Simulation summary

monoclinic Hf$_{0.5}$Zr$_{0.5}$O$_2$, space group P21/c, with Zn on 6.25% and W on 6.25% of cation sites, fully relaxed, single Hf$_{14}$Zr$_{14}$Zn$_2$W$_2$O$_{64}$ SQS
functional: r²SCAN
mean static permittivity (at fixed strain): 20.4
lowest principal static permittivity (at fixed strain): 16.8
middle principal static permittivity (at fixed strain): 21.6
highest principal static permittivity (at fixed strain): 22.9

bare InP(110), N atom (bonded to 2 C, and to In of the surface) of intact adsorbed pyridine, coverage 0.68 per nm²
functional: r2SCAN+rVV10
bond length N-C: 1.34 Å
bond length N-In (to the surface): 2.31 Å
height above the adsorbate-free surface's top heavy atom: 1.5 Å

Si- and Ce-codoped o-Hf$_{0.5}$Zr$_{0.5}$O$_2$ (Pca2₁), Si at 3.12% and Ce at 3.12% of the cation sublattice, zero stress, single Hf$_{15}$Zr$_{15}$SiCeO$_{64}$ SQS, single domain, axis 1 ∥ long axis, axis 3 ∥ P (fluorite reference)
functional: DFT-LDA
remark: not checked against measurements
elastic constant C11: 401 GPa
elastic constant C22: 389 GPa
elastic constant C33: 367 GPa
elastic constant C23: 136 GPa
elastic constant C13: 130 GPa
elastic constant C12: 165 GPa

wurtzite-type GaN with magnesium substituted on 16.7% and silicon on 16.7% of the cation sites, (0001) epitaxial film, biaxial strain of +2%, alloy modelled by one Ga$_{32}$Mg$_8$Si$_8$N$_{48}$ SQS, spatially uniform P reversal passing through hexagonal BN-like layers
functional: HSE06 on r2SCAN+rVV10 geometries
remark: not checked against measurements
switching barrier: 439.6 meV per formula unit

Hf0.5Zr0.5O2/SiO2 on Si(001), O atom (bonded to 2 Si at 1.63 Å with an angle of 167°; 4.5 Å from the defect's centre; 0.1 Å into the Si from the Si/SiO2 interface at the channel's lower face) at an O vacancy (charge 0; 1.7 Å into the amorphous SiO2 from the SiO2/Hf0.5Zr0.5O2 interface nearest the channel's lower face) in a stack
functional: HSE06 ΔSCF
remark: atoms' shifts narrowly missed their lab check; one small model of the interface; includes this model's interface dipole
core-level O 1s binding-energy shift (relative to the mean line inside the amorphous SiO2 on the channel's upper face without the defect): -1.02 eV

N at the Σ13 (510)[001] symmetric tilt grain boundary in fcc Cu, interstitial, 1.02 solute atoms per nm²
functional: r2SCAN + Landauer transport
remark: this method missed its lab check on pure metals' clean boundaries; may not be converged
specific resistance added to the clean boundary's: 0.154 fΩ m²
specific resistance: 0.266 fΩ m²
mean electron reflection probability: 23.1 %
Landauer conductance per area: 0.8685 ×10¹⁵ S/m²

SiH$_2$Br$_2$ adsorbed on Si-terminated ZrSi$_2$(021) (c < a < b)
functional: detailed balance with unit sticking on rev-vdW-DF2
remark: this method missed its lab check on binding energies
log10 of the desorption rate constant in s⁻¹ (200 °C): 11.5
log10 of the desorption rate constant in s⁻¹ (300 °C): 12.3
log10 of the desorption rate constant in s⁻¹ (400 °C): 12.9

monoclinic hafnium(IV) oxide (space group P2$_1$/c), Al$_\text{Hf}$–Y$_\text{Hf}$ center, charge -2, atom: Al with 6 O at 1.86 to 2.12 Å, part of the defect
functional: HSE06 ΔSCF on r2SCAN geometries
remark: such values missed their lab check, which had only other elements
core-level Al 2p binding-energy shift (relative to Al on Hf's site at charge -1): -0.40 eV

bare Pt(111), ordered monolayer of the amine C10H6F17N (R-NH2 → RNH2*, R = 1H,1H,2H,2H-perfluorodecyl), 2.5 molecules per nm², 1 per cell
functional: rev-vdW-DF2
remark: this kind of calculation missed its lab check
monolayer thickness (from the uncoated surface's top atom to the molecules', not counting H): 10.6 Å

In$_2$SeTe$_2$ quintuple layer of α-In$_2$Se$_3$ type (Te-In-Se-In-Te from the top), 6-fold metals, middle anion centred, AbCaB, polar-phase lattice parameters
functional: r²SCAN
remark: not checked against measurements
energy relative to the polar form: 419.43 meV per 5-atom cell

an interstitial O2 molecule in amorphous InGaZnO4 (cooled at 270 K/ps), mean over sites beside voids
functional: DD-PBE0
remark: a learned potential made the glass; not checked against measurements; it may sooner change its charge at most sites; a lower hop is often missed; one hop doesn't show how mobile it is
lowest single-hop barrier (charge 0, O2 moves to another place): 1.60 eV

bare AlN(10-10), surface Al atom (bonded to 3 N, and to O of the adsorbate; level with the adsorbate-free surface's top heavy atom; Al-N 1.78 to 1.92 Å, Al-adsorbate O 1.82 Å) beside intact adsorbed W(CO)6, coverage 1.08 per nm²
functional: r2SCAN on r2SCAN+rVV10 geometries
remark: at best metastable, as a reacted form is lower; a bond of the surface opens
Bader charge of Al (ground state): 2.42 e
Bader charge of Al (with the core hole, counting its charge): 2.75 e

reaction Sc(N(CH3)2)3* → Sc(N(CH3)2)2* + N(CH3)2* on Al/Sc-terminated Al3Sc(111) precovered with 10.3 H per nm², slab area 2.03 × 10⁻¹⁴ cm² per cell
functional: optB88-vdW//rev-vdW-DF2
remark: the same calculation in rev-vdW-DF2 missed its lab check on clean surfaces' barriers; the surface itself rearranges
activation barrier from the adsorbed reactant: 1.06 eV

interstitial H near the interface of amorphous Al2O3 on monolayer MoS2, 0.1 Å into the monolayer MoS2 from interface 2, bonded to 1 O at charge +1, bonded to 1 Al at charge -1
functional: HISS
remark: one site in one model; one charge is only metastable; includes a wider rearrangement of the stack; not converged with the cell's size; the same calculation in HSE06 missed its lab check
transition level above valence band of monolayer MoS2 (0/-1): 3.36 eV

amorphous In-Ga-Zn oxide (In:Ga:Zn = 1:3:6), O atom (bonded to 2 In and 2 Zn; 2.85 Å from the defect) at an O vacancy (charge 0; the missing O was bonded to 3 In and 1 Zn; nearest metals In at 2.0 Å, Zn at 2.4 Å, In at 2.5 Å, In at 2.5 Å and In at 3.0 Å)
functional: r²SCAN
remark: not checked against measurements; a learned potential made the glass; it may ionize in a larger cell; with the core hole its sign may differ
initial-state O 1s binding-energy shift (relative to its element's mean in the defect-free film): -0.38 eV
initial-state O 1s binding-energy shift (relative to the same atom without the defect): -0.12 eV

initially bare TiN(100), after adding 8.4 Cl per nm², one impact of a neutral 25 eV Ar atom, perpendicular incidence, path 1.36 Å from Cl lying 2.2 Å above the top and 1.01 Å from N lying 0.3 Å below the top, slab temperature 0 K, at the time of largest force on the projectile
functional: PBEsol on r2SCAN geometries
remark: not checked against measurements; one trajectory, not a mean
potential energy (relative to the slab at rest and the projectile far away): 11.60 eV

pristine (110) facet of Ta, ordered monolayer of the thiol C6H5F9S (R-SH → RS* + ½ H2, R = 1H,1H,2H,2H-perfluorohexyl)
functional: rev-vdW-DF2
remark: this kind of calculation missed its lab check
packing density with the lowest energy per molecule (out of 2.61, 3.26 and 3.72): 3.26 molecules/nm²

HfSSe on GaSe with the S plane at the interface (S-Hf-Se upward), AbbA AcB stacking, stacking listed bottom to top, anions in uppercase, layers strained to a common in-plane lattice constant
functional: DFT-LDA
remark: not checked against measurements
energy relative to AbbA BaC stacking: 45.88 meV per unit cell
interlayer spacing between the facing atomic planes: 3.577 Å
electrostatic potential step (vacuum above minus below): -207.4 mV

amorphous SiO$_2$ on an amorphous InGaZnO$_4$ substrate (structural model 2), Si atom (bonded to 4 O at 1.60 to 1.80 Å; 3.3 Å from the defect's centre; 1.6 Å into the amorphous SiO2 from the interface) at an O vacancy with added H (charge +3; 0.3 Å into the amorphous InGaZnO4 from the interface) in a stack
functional: HSE
remark: one small model of the interface; includes a wider rearrangement of the stack; atoms move off their sites; the passivant doesn't stay bonded at the defect
intrinsic-atomic-orbital (IAO) charge of Si (ground state): 1.79 e

the reaction SiH2Cl2* → SiH2Cl* + Cl* on Ni/Si-terminated NiSi(111) precovered with 1.7 CH2CHCH2 per nm², 1.16 nm² cell
functional: RPBE//rev-vdW-DF2
remark: not checked against measurements
reaction energy (each species adsorbed separately): -1.23 eV

pristine (110) facet of Nb, ordered monolayer of the amine C8H19N (R-NH2 → RNH2*, R = octyl), 5.21 × 10¹⁴ molecules/cm², 2 per cell
functional: optB88-vdW on rev-vdW-DF2 geometries
remark: this kind of calculation missed its lab check; such changes were mostly too negative; noisy by about 0.05 eV
change in work function on coating: -2.81 eV

wet HF etch of the Si-O bond in Si(CH$_2$Cl)(CH$_3$)$_2$-OSiH$_3$, a cluster representing a silylated oxide or low-k film, 3 additional explicit H₂O, etchant at 1 mol L⁻¹, associative reaction path
functional: PBE0-D3(BJ)/SMD//B3LYP-D4
remark: this method missed its lab check
Gibbs energy of the reactant complex relative to the separated reactants (25 °C): 28.3 kJ/mol
Gibbs energy of the intermediate relative to the separated reactants (adduct, 25 °C): 105.4 kJ/mol
Gibbs energy of the product complex relative to the separated reactants (25 °C): 21.8 kJ/mol

beta-Ga2O3 (space group C2/m), S on O's site next to a vacancy of O, on the O site with 3 Ga neighbours at a mean 1.91 Å and the O site with 3 Ga neighbours at a mean 1.91 Å, net spin 0 μB at charge +2 and 1 μB at charge +1, in a metastable form at charge +2
functional: r²SCAN
remark: one charge is never the lowest (negative U); one vibration describes it poorly; the host also self-traps holes; such barriers missed their lab check, and real ones can be far lower
classical capture barrier from the configuration-coordinate curves (hole capture at charge +1): 0.29 eV

CuCl$_2$(001) surface, reaction Cu(CF3COO)* + Cl* + CF3COOH(g) → Cu(CF3COO)2* + HCl(g) at a top Cu atom (originally bonded to 4 Cl), periodic surface cell, 1.67 nm² in area
functional: RPBE//r2SCAN+rVV10
remark: not checked against measurements; a lower magnetic state may exist; its electronic state is in doubt
reaction energy of the ligand's uptake: 1.07 eV